Calculated properties

When rhombohedral Hg<sub>3</sub>BeS<sub>2</sub>Te<sub>2</sub> [R3m, No. 160] is calculated with optB88-vdW, the formation energy is -0.22 eV atom⁻¹. When tetragonal HgBeSiSe<sub>4</sub> [I-4, No. 82] is calculated with DFT (PBEsol), the formation energy is -0.45 eV atom⁻¹. When RbCuInF6 [P312] is calculated with SevenNet-l3i5 (machine-learned potential), the formation energy is -2.31 eV atom⁻¹. When orthorhombic Ca<sub>2</sub>CdAsBi [Cmc2<sub>1</sub>, No. 36] is calculated with DFT (PBEsol), the formation energy is -0.81 eV atom⁻¹. We ran DFT (PBEsol) on orthorhombic intermetallic VRuCoNi [Pmmm, No. 47] and found that its formation energy is -0.19 eV atom⁻¹. We ran DFT (PBEsol) on trigonal vanadium palladium mercury sulfide V<sub>2</sub>PdHgS<sub>4</sub> [P312, No. 149] and found that its formation energy is -0.80 eV atom⁻¹. When trigonal calcium tin telluride CaSn<sub>2</sub>Te<sub>3</sub> [P-3m1, No. 164] is calculated with DFT (PBEsol), the formation energy is -0.70 eV atom⁻¹. We ran WC on cubic intermetallic TiOsFeAl [F-43m, No. 216] and found that its formation energy is -0.51 eV atom⁻¹. We ran DFT (PBEsol) on monoclinic strontium cadmium bromide SrCd<sub>2</sub>Br<sub>6</sub> [C2/m, No. 12] and found that its formation energy is -1.36 eV atom⁻¹. We ran r2SCAN meta-GGA on rhombohedral lead mercury zinc sulfide Pb<sub>2</sub>HgZnS<sub>4</sub> [R3m, No. 160] and found that its formation energy is -0.47 eV atom⁻¹. When cubic intermetallic HfPdRuGa [F-43m, No. 216] is calculated with DFT (PBEsol), the formation energy is -0.63 eV atom⁻¹. When cubic copper(II) sulfide (CuS) [F-43m, No. 216] is calculated with r2SCAN meta-GGA, the formation energy is -0.30 eV atom⁻¹. In the lab, CuS (hexagonal, P63/mmc) shows a formation enthalpy of -53 kJ/mol, or -0.275 eV/atom.